r2SCAN+U shifted to the HSE06 gap run on F5FeSr (C2/c) finished: refractive index at 589 nm for light polarized along c = 1.46, RI at 589 nm (along b) = 1.46, refractive index at 589 nm normal to the bc plane = 1.50